DFT results

formula, symmetry, theory, mean distance from Cd to its 14 nearest neighbours [Å]
Cd2Co6Si3Zn, "Cmmm, no. 65", r²SCAN, 2.793